Calculated properties

According to scalar-relativistic CCSD(T), an isolated pair of neutral Au and Bi atoms (lowest electronic state found, head-on collision, by centre-of-mass energy) (remark: not checked against measurements) has a distance of closest approach (at 300 eV) of 1.073 Å.
According to scalar-relativistic ωB97M-V, an isolated neutral K–Cr atom pair (lowest state found, impact parameter b = 0, vs. E_cm) (remark: not checked against measurements) has a distance of closest approach (at 1000 eV) of 0.4837 Å and a distance of closest approach (at 3000 eV) of 0.3231 Å.
At the scalar-relativistic CCSD(T) level, an isolated neutral Na–Cr atom pair (lowest state found, impact parameter b = 0, vs. E_cm) (remark: not checked against measurements; less sure, as one determinant describes the pair poorly) shows a distance of closest approach (at 1 eV) of 1.941 Å.
At the scalar-relativistic r²SCAN level, an isolated neutral S–Mn atom pair (lowest state found, impact parameter b = 0, vs. E_cm) (remark: not checked against measurements) shows a distance of closest approach (at 1000 eV) of 0.4656 Å and a distance of closest approach (at 3000 eV) of 0.3083 Å.
According to scalar-relativistic r²SCAN, an isolated neutral Zn–I atom pair (lowest state found, impact parameter b = 0, vs. E_cm) (remark: not checked against measurements) has a distance of closest approach (at 1 eV) of 1.941 Å, a distance of closest approach (at 3 eV) of 1.831 Å, a distance of closest approach (at 10 eV) of 1.628 Å, a distance of closest approach (at 30 eV) of 1.390 Å, a distance of closest approach (at 100 eV) of 1.114 Å and a distance of closest approach (at 300 eV) of 0.884 Å.
At the scalar-relativistic Hartree-Fock level, an isolated neutral C–Sn atom pair (lowest state found, impact parameter b = 0, vs. E_cm) (remark: not checked against measurements) shows a distance of closest approach (at 1000 eV) of 0.4261 Å and a distance of closest approach (at 3000 eV) of 0.2714 Å.
At the scalar-relativistic ωB97M-V level, an isolated neutral Sc–Fe atom pair (lowest state found, impact parameter b = 0, vs. E_cm) (remark: not checked against measurements) shows a distance of closest approach (at 1000 eV) of 0.504 Å and a distance of closest approach (at 3000 eV) of 0.337 Å.
At the scalar-relativistic Hartree-Fock level, an isolated neutral S–Au atom pair (lowest state found, impact parameter b = 0, vs. E_cm) (remark: not checked against measurements) shows a distance of closest approach (at 1000 eV) of 0.599 Å and a distance of closest approach (at 3000 eV) of 0.4207 Å.